DFT results

[r2SCAN+U] CsNaNpF6 (space group P-31c, #163): nearest neighbours (Np–F) = 2.17 Å, nearest neighbours (Na–F) = 2.31 Å, nearest neighbours (Cs–F) = 3.03 Å
[r2SCAN+rVV10] CrGeTe4 (space group Imma): magnetisation = 0.16 T, spin polarisation at Fermi level = 11 %
[r²SCAN] Nb2Co2AlSb (space group I-42d, #122): electron effective mass = 0.36 m_e
[r²SCAN] V3GeC2 (space group P63/mmc, #194): mean Bader charge (V) = 1.38 e, mean Bader charge (Ge) = -0.75 e, mean Bader charge (C) = -1.70 e
[r2SCAN+U] Sr3CaCoO6 (space group R-3c, #167): volume = 13.7 Å³/atom
[r²SCAN] LaMg11Rh (space group C2/m, #12): elastic constant (C44) = 44.2 GPa, elastic constant (C55) = 29.2 GPa, elastic constant (C66) = 15.7 GPa, elastic constant (C15) = 3.2 GPa, elastic constant (C25) = -5.1 GPa, elastic constant (C35) = -0.1 GPa
[r²SCAN] ThSnCl6 (space group P-31c, #163): r2SCAN gap without the coupling = 3.42 eV
[r²SCAN] LaMgGeF (space group P4/nmm): distance to the next valence band = 0.00 eV
[r2SCAN+rVV10] La4GdSe5 (space group R-3m, #166), 155Gd Mössbauer spectrum: isomer shift against a source in SmPd3 (Gd) = 0.72 mm/s, quadrupole coupling (Gd) = 0.62 mm/s, field gradient Vzz (Gd) = 1.40 ×10²¹ V/m², field gradient's asymmetry (Gd) = 0.40
[r²SCAN] Sc3ZrFe8 (space group R3m, #160): bulk modulus = 134 GPa
[r2SCAN+rVV10] rhenium oxytetrafluoride (space group C2/c, #15): energy above hull = 0.0 meV/atom, cohesive energy = 4.68 eV/atom, density = 5.65 g/cm³, formation energy with spin-orbit coupling = -2.265 eV/atom
[r2SCAN+rVV10] Y6Ge2BiTe3 (space group C2/m, #12): formation energy = -1.43 eV/atom
[r²SCAN] Y3AgAl8 (space group R3m): field gradient Vzz (Ag) = -0.87 ×10²¹ V/m², field gradient's asymmetry (Ag) = 0.00
[r2SCAN+U] CoMnO4 (space group P-1, #2): volume = 8.9 Å³/atom
[r²SCAN] Li3Au (space group Fm-3m, #225): states at Fermi level with spin-orbit coupling = 0.31 per eV per atom
[r2SCAN+rVV10] alphaII-vanadyl phosphate: bulk over shear modulus = 1.08, longitudinal sound speed = 5.98 km/s, transverse sound speed = 3.85 km/s, mean sound speed = 4.22 km/s, Debye temperature = 566 K, minimum lattice thermal conductivity = 1.5 W/(m K)
[r²SCAN] Ru2HfIn (space group P4/mmm, #123): formation energy = -0.50 eV/atom
[r²SCAN] BaPt2Ge (space group Pmmn, #59): electrons per atom (filled shells, Ba 5p) = 6.0, band centre from the Fermi level (filled shells, Ba 5p) = -13.91 eV, electrons per atom (filled shells, Pt 5d) = 9.2, band centre from the Fermi level (filled shells, Pt 5d) = -3.48 eV, electrons per atom (filled shells, Ge 4s) = 1.5, band centre from the Fermi level (filled shells, Ge 4s) = -9.43 eV
[r2SCAN+rVV10] C8H14N4S (space group P-1): mean Bader charge (C) = 0.31 e, mean Bader charge (H) = 0.07 e, mean Bader charge (N) = -0.85 e, mean Bader charge (S) = -0.06 e
[r²SCAN] Hf2Fe3Pt (space group P63/mmc, #194): interband ε2 (0.5 eV) = 62, interband ε2 (0.75 eV) = 59, interband ε2 (1 eV) = 56, interband ε2 (1.25 eV) = 50, interband ε2 (1.5 eV) = 40, interband ε2 (2 eV) = 24
[r2SCAN+rVV10] C22H23ClN2O3 (space group P1, #1): bulk over shear modulus = 1.91, longitudinal sound speed = 3.78 km/s, transverse sound speed = 2.10 km/s, mean sound speed = 2.34 km/s, Debye temperature = 337 K, minimum lattice thermal conductivity = 1.0 W/(m K)
[r2SCAN+rVV10] Ba6SbS2Cl3 (space group C2/m, #12): width of hyperbolic range = 0.00 eV, mean interband ε2 from 800 to 2500 nm = 0.87
[r2SCAN+rVV10] CsCl-type TlBr (space group Pm-3m): mean Bader basin volume (Tl) = 28.8 Å³, mean Bader basin volume (Br) = 32.7 Å³
[r2SCAN+rVV10] KHg2SeBr8 (space group P-1, #2): nearest neighbours (Hg–Br) = 2.46 Å, nearest neighbours (Se–Br) = 2.54 Å, nearest neighbours (K–Br) = 3.13 Å
[r²SCAN] TaNbPt (space group Fmm2, #42): reflectance (450 nm) = 58 %, reflectance (550 nm) = 61 %, reflectance (633 nm) = 61 %, reflectance (650 nm) = 61 %
[r²SCAN] Y4ZnSeS2 (space group P2/m, #10): absorption of a small sphere in water (400 to 700 nm) = 31 μm²/μm³, absorption of a small sphere in water (700 to 1350 nm) = 8.4 μm²/μm³
[r²SCAN] K2TcBr2F4 (space group C2/m, #12): magnetic moment = 0.00 μB/atom
[r²SCAN] Mg2Cu3Si (space group P63/mmc, #194): electrons per atom (filled shells, Cu 3d) = 9.8, band centre from the Fermi level (filled shells, Cu 3d) = -3.67 eV, electrons per atom (filled shells, Si 3p) = 3.9, band centre from the Fermi level (filled shells, Si 3p) = -3.87 eV
[HSE06] Cu3Mn2O8 (space group P-1, #2): calculated band gap = 2.62 eV
[r2SCAN shifted to the HSE06 gap] NaCaAsO4 (space group Pnma, #62): refractive index at long wavelengths = 1.64, electronic permittivity = 2.68, refractive index at 589 nm = 1.65, birefringence at long wavelengths = 0.027, birefringence at 589 nm = 0.028, Abbe number = 55
[r2SCAN+U] Co2(AsO4)Cl (space group P21/m): quadrupole coupling size (Cl) = 11.9 MHz, highest NQR line (Cl) = 6.21 MHz
[r²SCAN] SmPdTl (space group P-62m, #189): reflectance (450 nm) = 47 %, reflectance (550 nm) = 52 %, reflectance (633 nm) = 54 %, reflectance (650 nm) = 53 %